Relaxed structures from a DFT study of these cases:
- H2 adsorbed on AlN(0001), with NH2 on three in four of the top Al atoms and NH3 on the rest, carrying the product of Ru(chd)(CO)3 → Ru(chd)(CO)2* + CO
- the reaction Ru(chd)(CO)2* + H2 → RuH(CO)2(chd·H)* on AlN(0001), with NH2 on three in four of the top Al atoms and NH3 on the rest, carrying the product of Ru(chd)(CO)3 → Ru(chd)(CO)2* + CO
- the reaction Ru(chd)(CO)2* + H2 → Ru(chd)(CO)2(H2) (which leaves the surface) on AlN(0001), with NH2 on three in four of the top Al atoms and NH3 on the rest, carrying the product of Ru(chd)(CO)3 → Ru(chd)(CO)2* + CO
- the reaction Ru(chd)(CO)2* + H2 → Ru(chd)(CO)(H2)* + CO (with further changes of bonds) on AlN(0001), with NH2 on three in four of the top Al atoms and NH3 on the rest, carrying the product of Ru(chd)(CO)3 → Ru(chd)(CO)2* + CO

They can include metastable forms and reference structures, such as a clean host or a free molecule. Learned potentials proposed many of the starting structures, and made any amorphous part.

A slab (Al48C8H46N60O2Ru), relaxed in r2SCAN+rVV10 with the first 57 atoms held:
165
Lattice="10.7517 0 0 -5.3759 9.3113 0 0 0 32.5" pbc="T T F"
H 1.787 0.009 6
H -0.886 1.552 6
H 1.786 3.095 6
H 7.163 3.113 6
H 4.49 4.656 6
H 1.787 6.216 6
H 7.163 6.199 6
H -0.885 7.759 6
H 1.787 9.303 6
N 7.169 0.002 7.022
N 4.48 1.552 7.023
N 9.854 1.552 7.022
N 1.793 3.106 7.022
N 7.169 3.103 7.022
N -0.896 4.656 7.023
N 4.478 4.656 7.022
N -3.583 6.209 7.023
N 1.793 6.206 7.022
N -0.897 7.76 7.023
N 4.48 7.759 7.023
N -3.583 9.31 7.023
Al 3.621 0.063 7.587
Al 0.896 1.552 7.617
Al 6.199 1.552 7.587
Al 3.62 3.04 7.587
Al -1.755 3.167 7.587
Al 0.823 4.656 7.587
Al 6.272 4.656 7.617
Al -1.755 6.144 7.587
Al 3.62 6.271 7.587
Al 0.896 7.76 7.617
Al 6.199 7.759 7.587
Al 3.621 9.248 7.587
N 3.584 0 9.482
N 8.96 0 9.482
N 0.896 1.552 9.482
N 6.272 1.552 9.482
N -1.792 3.104 9.482
N 3.584 3.104 9.482
N 0.896 4.656 9.482
N 6.272 4.656 9.482
N -1.792 6.208 9.482
N 3.584 6.208 9.482
N -4.48 7.759 9.482
N 0.896 7.759 9.482
Al 1.792 0 10.07
Al 7.168 0 10.07
Al -0.896 1.552 10.07
Al 4.48 1.552 10.07
Al 1.792 3.104 10.07
Al 7.168 3.104 10.07
Al -0.896 4.656 10.07
Al 4.48 4.656 10.07
Al -3.584 6.208 10.07
Al 1.792 6.208 10.07
Al -0.896 7.759 10.07
Al 4.48 7.759 10.07
N 7.169 3.105 11.944
N 4.482 4.656 11.948
N 1.79 0.003 11.957
N 4.481 1.546 11.961
N -0.89 1.555 11.956
N 1.788 3.098 11.951
N -0.896 4.654 11.965
N -3.583 6.209 11.952
N 1.787 6.214 11.951
N -0.893 7.755 11.956
N 4.483 7.765 11.954
N 1.786 9.308 11.951
Al 3.579 3.102 12.547
Al 3.58 6.213 12.545
Al 8.953 0.008 12.558
Al 0.897 1.551 12.591
Al 6.28 1.555 12.562
Al 8.955 3.098 12.571
Al 0.905 4.655 12.564
Al 6.278 4.654 12.552
Al -1.792 6.209 12.57
Al -4.475 7.762 12.566
Al 0.894 7.761 12.589
Al -1.795 9.3 12.569
N 8.947 0.008 14.435
N 6.278 1.567 14.446
N 3.587 3.104 14.427
N 0.912 4.654 14.447
N 6.276 4.657 14.42
N 3.587 6.219 14.42
N 0.902 1.55 14.476
N 8.943 3.1 14.46
N -1.802 6.199 14.464
N 0.891 7.761 14.474
N 6.273 7.755 14.462
N -1.791 9.295 14.457
Al 4.48 1.551 14.96
Al -0.89 4.641 14.99
Al 4.49 4.663 14.986
Al 7.151 6.188 15.046
Al 4.472 7.773 14.976
Al 1.798 -0.001 15.101
Al 7.16 0.011 15.079
Al 9.851 1.547 15.086
Al 1.803 3.107 15.086
Al 7.151 3.125 15.099
Al 1.804 6.211 15.076
Al -0.896 7.742 15.102
N 4.404 4.716 16.847
N 1.887 0.038 16.946
N 7.007 0.056 16.931
N 9.921 1.397 16.924
N 4.505 1.475 16.894
N 1.765 3.055 16.934
N -0.742 4.583 16.897
N 7.145 6.096 16.95
N 1.871 6.35 16.927
N -0.841 7.613 16.949
N 4.392 7.884 16.911
N 7.031 3.178 16.978
H 5.325 0.874 17.146
H 3.725 4.011 17.122
H 0.143 4.069 17.057
H 3.952 5.575 17.13
H 4.439 8.92 17.135
H 3.632 1.057 17.231
H 3.472 7.508 17.203
H 0.002 1.867 17.267
H 1.893 2.131 17.335
H 6.652 2.292 17.291
H -0.61 5.532 17.261
H -2.683 5.804 17.252
H 0.978 6.692 17.276
H -3.682 7.046 17.308
H 4.63 2.364 17.366
H 5.104 7.398 17.447
H 1.734 8.453 17.358
H 1.074 0.186 17.529
H 7.627 0.653 17.463
H 9.194 1.826 17.496
H 2.112 5.574 17.524
H -1.625 7.381 17.539
H -0.266 8.263 17.469
H -2.816 8.797 17.455
H 7.918 3.191 17.609
H 1.988 3.728 17.649
H -1.397 4.05 17.551
Ru 6.111 4.683 18.332
C 8.76 3.399 19.175
H -0.899 3.539 19.228
H -2.249 5.53 19.205
C 5.191 3.448 19.334
C 5.473 6.003 19.437
C 7.965 4.623 19.531
H 8.79 1.248 19.639
O 4.435 2.715 19.817
C 8.359 2.212 19.925
H -2.659 7.756 19.915
H -2.483 8.478 19.864
O 5.056 6.846 20.112
C 7.49 2.227 20.957
C 7.762 4.726 21.045
H 7.234 5.639 21.339
H 7.177 1.293 21.415
H -1.989 4.786 21.495
C 7.057 3.5 21.626
H 5.969 3.625 21.601
H 7.294 3.426 22.694

A slab (Al48C8H46N60O2Ru), relaxed in r2SCAN+rVV10 with the first 57 atoms held:
165
Lattice="10.7517 0 0 -5.3759 9.3113 0 0 0 32.5" pbc="T T F"
H 1.787 0.009 6
H -0.886 1.552 6
H 1.786 3.095 6
H 7.163 3.113 6
H 4.49 4.656 6
H 1.787 6.216 6
H 7.163 6.199 6
H -0.885 7.759 6
H 1.787 9.303 6
N 7.169 0.002 7.022
N 4.48 1.552 7.023
N 9.854 1.552 7.022
N 1.793 3.106 7.022
N 7.169 3.103 7.022
N -0.896 4.656 7.023
N 4.478 4.656 7.022
N -3.583 6.209 7.023
N 1.793 6.206 7.022
N -0.897 7.76 7.023
N 4.48 7.759 7.023
N -3.583 9.31 7.023
Al 3.621 0.063 7.587
Al 0.896 1.552 7.617
Al 6.199 1.552 7.587
Al 3.62 3.04 7.587
Al -1.755 3.167 7.587
Al 0.823 4.656 7.587
Al 6.272 4.656 7.617
Al -1.755 6.144 7.587
Al 3.62 6.271 7.587
Al 0.896 7.76 7.617
Al 6.199 7.759 7.587
Al 3.621 9.248 7.587
N 3.584 0 9.482
N 8.96 0 9.482
N 0.896 1.552 9.482
N 6.272 1.552 9.482
N -1.792 3.104 9.482
N 3.584 3.104 9.482
N 0.896 4.656 9.482
N 6.272 4.656 9.482
N -1.792 6.208 9.482
N 3.584 6.208 9.482
N -4.48 7.759 9.482
N 0.896 7.759 9.482
Al 1.792 0 10.07
Al 7.168 0 10.07
Al -0.896 1.552 10.07
Al 4.48 1.552 10.07
Al 1.792 3.104 10.07
Al 7.168 3.104 10.07
Al -0.896 4.656 10.07
Al 4.48 4.656 10.07
Al -3.584 6.208 10.07
Al 1.792 6.208 10.07
Al -0.896 7.759 10.07
Al 4.48 7.759 10.07
N 1.781 3.098 11.941
N 4.485 4.651 11.948
N 1.792 6.217 11.943
N 7.164 6.207 11.948
N -0.89 7.756 11.95
N 1.788 0.004 11.951
N 7.166 0.004 11.956
N 4.487 1.547 11.954
N 9.857 1.548 11.954
N 7.167 3.11 11.952
N -0.898 4.653 11.961
N 4.484 7.762 11.959
Al 3.571 3.097 12.541
Al 8.956 0.002 12.575
Al 0.892 1.551 12.587
Al 6.281 1.561 12.579
Al 8.956 3.093 12.57
Al 0.906 4.661 12.555
Al 6.277 4.659 12.579
Al -1.798 6.212 12.56
Al 3.582 6.204 12.551
Al -4.472 7.76 12.571
Al 0.9 7.764 12.582
Al -1.795 9.305 12.555
N 3.554 3.082 14.404
N 0.911 4.675 14.43
N -1.804 6.207 14.443
N 3.59 6.197 14.425
N -1.795 9.301 14.43
N 0.889 1.548 14.466
N 6.282 1.582 14.475
N 8.958 3.09 14.457
N 6.276 4.67 14.46
N -4.466 7.757 14.464
N 0.903 7.77 14.459
N 3.579 9.3 14.463
Al -0.889 4.651 14.944
Al 4.47 1.55 14.968
Al 4.465 4.622 15.013
Al 4.488 7.743 14.976
Al 1.806 0.01 15.09
Al 7.161 0.013 15.104
Al 9.857 1.535 15.106
Al 1.777 3.109 15.071
Al 7.176 3.144 15.117
Al 1.81 6.225 15.076
Al 7.168 6.2 15.094
Al -0.892 7.76 15.056
N 4.515 4.397 16.803
N -0.776 4.691 16.844
N 7.039 0.116 16.946
N 1.855 0.179 16.934
N 9.885 1.377 16.947
N 4.414 1.533 16.895
N 1.601 3.177 16.909
N 1.966 6.384 16.914
N -0.745 7.692 16.895
N 4.457 7.705 16.92
N 7.296 3.312 16.999
N -3.435 6.359 17.009
H 0.003 4.058 17.112
H -0.532 5.656 17.104
H -2.434 6.509 17.122
H 3.476 7.437 17.145
H 3.495 1.157 17.177
H 4.504 2.525 17.176
H -3.809 7.282 17.22
H 0.076 8.233 17.165
H 0.972 0.509 17.317
H 5.169 0.955 17.273
H 4.663 8.642 17.283
H 7.155 0.998 17.422
H 9.059 1.069 17.437
H 8.047 2.735 17.366
H 1.875 4.002 17.422
H 3.705 4.282 17.391
H -1.605 4.459 17.399
H 5.247 4.791 17.386
H 2.588 5.787 17.441
H 5.038 7.011 17.383
H -0.363 2.048 17.512
H 1.844 2.358 17.45
H 6.443 3.03 17.469
H 1.168 6.602 17.494
H -1.464 8.007 17.529
H 1.979 8.688 17.557
H -3.093 8.888 17.618
H -1.037 6.22 18.802
Ru 7.118 5.064 18.862
C 5.362 5.488 19.334
C -1.624 5.74 19.577
H -2.922 7.465 19.625
O 4.384 5.849 19.856
H -0.289 8.41 19.932
C 7.1 3.663 20.033
H 0.009 9.091 19.987
H 0.062 4.452 20.131
C -2.734 6.496 20.104
C -0.848 4.916 20.506
O 7.076 2.659 20.612
C -2.914 6.574 21.601
C -1.206 4.724 21.784
H 6.805 6.82 21.862
H -2.299 7.417 21.946
H 7.49 4.564 22.327
C -2.462 5.315 22.348
H -0.605 4.091 22.427
H -2.325 5.554 23.407

A slab (Al48C8H44N60O2Ru), relaxed in r2SCAN+rVV10 with the first 57 atoms held:
163
Lattice="10.7517 0 0 -5.3759 9.3113 0 0 0 32.5" pbc="T T F"
H 1.787 0.009 6
H -0.886 1.552 6
H 1.786 3.095 6
H 7.163 3.113 6
H 4.49 4.656 6
H 1.787 6.216 6
H 7.163 6.199 6
H -0.885 7.759 6
H 1.787 9.303 6
N 7.169 0.002 7.022
N 4.48 1.552 7.023
N 9.854 1.552 7.022
N 1.793 3.106 7.022
N 7.169 3.103 7.022
N -0.896 4.656 7.023
N 4.478 4.656 7.022
N -3.583 6.209 7.023
N 1.793 6.206 7.022
N -0.897 7.76 7.023
N 4.48 7.759 7.023
N -3.583 9.31 7.023
Al 3.621 0.063 7.587
Al 0.896 1.552 7.617
Al 6.199 1.552 7.587
Al 3.62 3.04 7.587
Al -1.755 3.167 7.587
Al 0.823 4.656 7.587
Al 6.272 4.656 7.617
Al -1.755 6.144 7.587
Al 3.62 6.271 7.587
Al 0.896 7.76 7.617
Al 6.199 7.759 7.587
Al 3.621 9.248 7.587
N 3.584 0 9.482
N 8.96 0 9.482
N 0.896 1.552 9.482
N 6.272 1.552 9.482
N -1.792 3.104 9.482
N 3.584 3.104 9.482
N 0.896 4.656 9.482
N 6.272 4.656 9.482
N -1.792 6.208 9.482
N 3.584 6.208 9.482
N -4.48 7.759 9.482
N 0.896 7.759 9.482
Al 1.792 0 10.07
Al 7.168 0 10.07
Al -0.896 1.552 10.07
Al 4.48 1.552 10.07
Al 1.792 3.104 10.07
Al 7.168 3.104 10.07
Al -0.896 4.656 10.07
Al 4.48 4.656 10.07
Al -3.584 6.208 10.07
Al 1.792 6.208 10.07
Al -0.896 7.759 10.07
Al 4.48 7.759 10.07
N 7.163 -0.001 11.95
N 1.786 3.097 11.944
N 7.169 3.108 11.945
N 4.485 4.655 11.949
N 1.786 6.214 11.944
N 1.791 0 11.954
N 4.483 1.546 11.956
N -0.893 1.557 11.952
N -0.9 4.656 11.962
N -3.583 6.207 11.951
N -0.893 7.754 11.952
N 4.486 7.765 11.956
Al 3.575 3.1 12.544
Al 3.577 6.212 12.541
Al 8.955 0.009 12.556
Al 0.896 1.549 12.584
Al 6.282 1.559 12.563
Al 8.955 3.102 12.579
Al 0.899 4.655 12.564
Al 6.282 4.657 12.564
Al -1.795 6.209 12.584
Al -4.47 7.757 12.576
Al 0.893 7.761 12.583
Al -1.793 9.299 12.567
N 8.949 0.008 14.434
N 3.578 3.095 14.418
N 0.911 4.657 14.436
N 6.279 4.656 14.44
N 3.583 6.216 14.413
N -1.786 9.298 14.449
N 0.896 1.543 14.462
N 6.281 1.572 14.451
N 8.938 3.095 14.467
N -1.809 6.208 14.471
N -4.474 7.75 14.474
N 0.895 7.767 14.461
Al 4.477 1.55 14.949
Al -0.886 4.649 15.038
Al 4.482 4.656 14.972
Al 4.472 7.766 14.961
Al 1.802 0.004 15.103
Al 7.163 0.006 15.068
Al 9.855 1.55 15.072
Al 1.787 3.106 15.083
Al 7.151 3.124 15.103
Al 1.796 6.21 15.073
Al 7.152 6.189 15.107
Al -0.894 7.743 15.099
N 4.382 4.703 16.826
N 1.974 0.043 16.939
N 7.057 0.076 16.932
N -0.789 1.384 16.92
N 4.555 1.517 16.88
N 1.92 3.151 16.928
N -0.974 4.607 16.865
N 1.882 6.343 16.928
N -0.909 7.697 16.936
N 4.421 7.854 16.897
N 7.079 3.202 17.037
N 7.124 6.021 17.034
H 5.401 0.96 17.138
H 3.594 4.077 17.074
H 3.971 5.598 17.055
H 4.491 8.877 17.131
H 3.7 1.08 17.247
H -2.71 5.572 17.197
H 3.509 7.476 17.214
H 0.093 1.76 17.253
H 4.654 2.438 17.298
H 8.006 3.503 17.34
H -0.829 3.695 17.279
H -0.348 5.238 17.345
H 0.995 6.714 17.264
H 1.667 8.459 17.344
H -2.686 8.724 17.293
H 7.834 0.531 17.395
H 2.037 2.255 17.39
H 6.973 2.273 17.434
H 1.204 3.662 17.425
H 2.045 5.489 17.447
H -3.527 6.945 17.449
H 5.165 7.353 17.371
H -1.332 6.963 17.479
H 1.206 0.101 17.592
H 9.271 1.758 17.559
H -0.403 8.311 17.556
Ru 5.964 4.641 18.384
H -1.534 5.344 19.028
C 4.953 3.437 19.328
H -0.169 3.304 19.386
C 5.162 5.942 19.386
C -1.201 3.359 19.731
H 9.426 1.275 19.939
H 6.818 1.842 19.922
O 4.227 2.724 19.877
C -1.81 4.72 19.877
O 4.669 6.761 20.036
C 8.918 2.229 20.056
C 7.43 4.699 20.103
H 7.196 5.657 20.576
C 7.546 2.22 20.655
H -1.335 5.202 20.749
C 7.161 3.613 21.149
H 7.518 1.501 21.481
H 6.127 3.626 21.498
H 7.783 3.823 22.033

A slab (Al48C7H46N60ORu), relaxed in r2SCAN+rVV10 with the first 57 atoms held:
163
Lattice="10.7517 0 0 -5.3759 9.3113 0 0 0 32.5" pbc="T T F"
H 1.787 0.009 6
H -0.886 1.552 6
H 1.786 3.095 6
H 7.163 3.113 6
H 4.49 4.656 6
H 1.787 6.216 6
H 7.163 6.199 6
H -0.885 7.759 6
H 1.787 9.303 6
N 7.169 0.002 7.022
N 4.48 1.552 7.023
N 9.854 1.552 7.022
N 1.793 3.106 7.022
N 7.169 3.103 7.022
N -0.896 4.656 7.023
N 4.478 4.656 7.022
N -3.583 6.209 7.023
N 1.793 6.206 7.022
N -0.897 7.76 7.023
N 4.48 7.759 7.023
N -3.583 9.31 7.023
Al 3.621 0.063 7.587
Al 0.896 1.552 7.617
Al 6.199 1.552 7.587
Al 3.62 3.04 7.587
Al -1.755 3.167 7.587
Al 0.823 4.656 7.587
Al 6.272 4.656 7.617
Al -1.755 6.144 7.587
Al 3.62 6.271 7.587
Al 0.896 7.76 7.617
Al 6.199 7.759 7.587
Al 3.621 9.248 7.587
N 3.584 0 9.482
N 8.96 0 9.482
N 0.896 1.552 9.482
N 6.272 1.552 9.482
N -1.792 3.104 9.482
N 3.584 3.104 9.482
N 0.896 4.656 9.482
N 6.272 4.656 9.482
N -1.792 6.208 9.482
N 3.584 6.208 9.482
N -4.48 7.759 9.482
N 0.896 7.759 9.482
Al 1.792 0 10.07
Al 7.168 0 10.07
Al -0.896 1.552 10.07
Al 4.48 1.552 10.07
Al 1.792 3.104 10.07
Al 7.168 3.104 10.07
Al -0.896 4.656 10.07
Al 4.48 4.656 10.07
Al -3.584 6.208 10.07
Al 1.792 6.208 10.07
Al -0.896 7.759 10.07
Al 4.48 7.759 10.07
N 1.785 3.098 11.944
N 7.169 3.108 11.946
N 4.485 4.655 11.949
N 1.786 6.214 11.945
N 1.791 0 11.954
N 7.163 -0.001 11.951
N 4.484 1.546 11.956
N -0.893 1.556 11.953
N -0.9 4.655 11.962
N -3.583 6.208 11.951
N -0.893 7.754 11.952
N 4.486 7.765 11.955
Al 3.575 3.099 12.543
Al 3.577 6.211 12.541
Al 8.955 0.009 12.556
Al 0.896 1.549 12.583
Al 6.282 1.56 12.564
Al 8.954 3.102 12.581
Al 0.898 4.655 12.565
Al 6.283 4.657 12.563
Al -1.795 6.21 12.584
Al -4.47 7.758 12.575
Al 0.893 7.761 12.583
Al -1.792 9.299 12.567
N 8.95 0.006 14.434
N 3.577 3.093 14.416
N 0.909 4.657 14.437
N 6.28 4.658 14.438
N 3.583 6.215 14.412
N -1.784 9.299 14.449
N 0.896 1.543 14.46
N 6.281 1.573 14.453
N 8.936 3.094 14.47
N -1.809 6.21 14.471
N -4.474 7.753 14.472
N 0.895 7.767 14.462
Al 4.477 1.552 14.953
Al -0.888 4.649 15.042
Al 4.483 4.653 14.969
Al 4.474 7.765 14.961
Al 1.803 0.005 15.1
Al 7.163 0.006 15.067
Al 9.855 1.548 15.07
Al 1.786 3.106 15.082
Al 7.148 3.128 15.106
Al 1.797 6.209 15.073
Al 7.152 6.192 15.106
Al -0.893 7.743 15.1
N 4.388 4.691 16.82
N 1.976 0.049 16.936
N 7.061 0.075 16.931
N -0.787 1.378 16.917
N 4.562 1.526 16.883
N 1.909 3.156 16.926
N -0.988 4.609 16.867
N 1.891 6.342 16.929
N -0.879 7.686 16.937
N 4.418 7.84 16.903
N 7.072 3.215 17.047
H 3.973 5.585 17.044
N 7.114 6.042 17.028
H 5.404 0.961 17.138
H 3.602 4.066 17.07
H 4.493 8.86 17.14
H 0.093 1.77 17.242
H -2.723 5.597 17.205
H 3.497 7.46 17.2
H 3.707 1.096 17.257
H 4.677 2.443 17.309
H 8.003 3.527 17.331
H -0.812 3.71 17.296
H -0.404 5.278 17.349
H 0.996 6.702 17.259
H 1.668 8.458 17.341
H -2.686 8.737 17.303
H 7.842 0.527 17.39
H 2.037 2.272 17.405
H 6.982 2.286 17.448
H 1.2 3.679 17.421
H 2.049 5.478 17.434
H -3.552 6.971 17.434
H 5.155 7.322 17.373
H 9.273 1.763 17.549
H -1.395 7.024 17.493
H 1.204 0.115 17.584
H -0.395 8.321 17.552
Ru 5.969 4.618 18.372
H 4.981 5.812 18.964
H -1.522 5.319 19.052
C 4.96 3.448 19.311
H -0.15 3.277 19.389
H 5.707 5.721 19.544
C -1.185 3.324 19.728
H 9.448 1.239 19.897
H 6.832 1.809 19.868
O 4.232 2.728 19.863
C -1.797 4.681 19.892
C 8.934 2.189 20.029
C 7.441 4.651 20.113
C 7.556 2.164 20.615
H 7.22 5.597 20.622
H -1.322 5.15 20.772
C 7.17 3.545 21.137
H 7.521 1.426 21.424
H 6.133 3.548 21.479
H 7.788 3.737 22.028

A slab (Al48C8H46N60O2Ru), relaxed in r2SCAN+rVV10 with the first 57 atoms held:
165
Lattice="10.7517 0 0 -5.3759 9.3113 0 0 0 32.5" pbc="T T F"
H 1.787 0.009 6
H -0.886 1.552 6
H 1.786 3.095 6
H 7.163 3.113 6
H 4.49 4.656 6
H 1.787 6.216 6
H 7.163 6.199 6
H -0.885 7.759 6
H 1.787 9.303 6
N 7.169 0.002 7.022
N 4.48 1.552 7.023
N 9.854 1.552 7.022
N 1.793 3.106 7.022
N 7.169 3.103 7.022
N -0.896 4.656 7.023
N 4.478 4.656 7.022
N -3.583 6.209 7.023
N 1.793 6.206 7.022
N -0.897 7.76 7.023
N 4.48 7.759 7.023
N -3.583 9.31 7.023
Al 3.621 0.063 7.587
Al 0.896 1.552 7.617
Al 6.199 1.552 7.587
Al 3.62 3.04 7.587
Al -1.755 3.167 7.587
Al 0.823 4.656 7.587
Al 6.272 4.656 7.617
Al -1.755 6.144 7.587
Al 3.62 6.271 7.587
Al 0.896 7.76 7.617
Al 6.199 7.759 7.587
Al 3.621 9.248 7.587
N 3.584 0 9.482
N 8.96 0 9.482
N 0.896 1.552 9.482
N 6.272 1.552 9.482
N -1.792 3.104 9.482
N 3.584 3.104 9.482
N 0.896 4.656 9.482
N 6.272 4.656 9.482
N -1.792 6.208 9.482
N 3.584 6.208 9.482
N -4.48 7.759 9.482
N 0.896 7.759 9.482
Al 1.792 0 10.07
Al 7.168 0 10.07
Al -0.896 1.552 10.07
Al 4.48 1.552 10.07
Al 1.792 3.104 10.07
Al 7.168 3.104 10.07
Al -0.896 4.656 10.07
Al 4.48 4.656 10.07
Al -3.584 6.208 10.07
Al 1.792 6.208 10.07
Al -0.896 7.759 10.07
Al 4.48 7.759 10.07
N 1.781 3.098 11.941
N 4.485 4.651 11.949
N 1.792 6.216 11.944
N 7.164 6.207 11.948
N -0.89 7.756 11.949
N 1.788 0.004 11.95
N 7.166 0.004 11.956
N 4.487 1.547 11.955
N 9.857 1.548 11.953
N 7.167 3.111 11.952
N -0.898 4.653 11.961
N 4.483 7.762 11.959
Al 3.571 3.098 12.542
Al 8.955 0.002 12.575
Al 0.891 1.551 12.586
Al 6.282 1.561 12.58
Al 8.955 3.093 12.57
Al 0.906 4.661 12.554
Al 6.276 4.659 12.58
Al -1.798 6.212 12.559
Al 3.583 6.203 12.552
Al -4.472 7.761 12.57
Al 0.9 7.764 12.582
Al -1.795 9.304 12.555
N 3.553 3.082 14.406
N 0.911 4.675 14.43
N -1.803 6.208 14.441
N 3.592 6.196 14.425
N -1.795 9.3 14.431
N 0.889 1.548 14.465
N 6.282 1.582 14.475
N 8.958 3.091 14.456
N 6.276 4.671 14.461
N -4.465 7.758 14.462
N 0.903 7.77 14.459
N 3.578 9.3 14.462
Al -0.889 4.652 14.941
Al 4.47 1.55 14.966
Al 4.467 4.621 15.019
Al 4.489 7.743 14.975
Al 1.805 0.011 15.088
Al 7.161 0.012 15.104
Al 9.857 1.535 15.105
Al 1.775 3.109 15.072
Al 7.177 3.145 15.12
Al 1.81 6.225 15.075
Al 7.169 6.202 15.091
Al -0.891 7.76 15.057
N 4.494 4.384 16.811
N -0.79 4.69 16.842
N 7.038 0.117 16.946
N 1.851 0.184 16.933
N 9.88 1.376 16.945
N 4.413 1.525 16.893
N 1.592 3.18 16.91
N 1.972 6.376 16.91
N -0.743 7.687 16.898
N 4.458 7.714 16.918
N 7.284 3.326 16.999
N -3.434 6.377 17.002
H -0.019 4.05 17.115
H -0.541 5.652 17.108
H -2.432 6.516 17.117
H 3.48 7.439 17.145
H 3.491 1.152 17.172
H 4.51 2.513 17.181
H -3.797 7.307 17.197
H 0.085 8.218 17.167
H 0.968 0.517 17.312
H 5.166 0.941 17.266
H 3.656 4.215 17.345
H 4.654 8.658 17.271
H 7.137 1.003 17.42
H 9.044 1.076 17.426
H 8.01 2.74 17.399
H 1.836 4.017 17.418
H -1.629 4.458 17.38
H 5.169 4.814 17.436
H 2.61 5.783 17.422
H 5.048 7.032 17.39
H -0.375 2.049 17.512
H 1.839 2.37 17.462
H 6.411 3.09 17.46
H 1.187 6.591 17.509
H -1.461 8.012 17.529
H 1.98 8.695 17.564
H -3.099 8.896 17.622
H -1.045 6.195 18.807
Ru 7.084 5.11 18.86
C 5.348 5.599 19.341
C -1.646 5.731 19.581
H -2.893 7.493 19.624
O 4.403 6.007 19.89
H 0.955 7.433 19.941
H 1.699 7.419 19.945
C 7.021 3.717 20.042
H 0 4.395 20.137
C -2.733 6.52 20.104
C -0.897 4.885 20.512
O 6.969 2.72 20.629
C -2.917 6.603 21.6
C -1.262 4.704 21.788
H -3.943 6.877 21.858
H -2.28 7.43 21.944
H 7.431 4.606 22.333
H -0.682 4.053 22.433
C -2.501 5.334 22.351
H -2.356 5.573 23.409
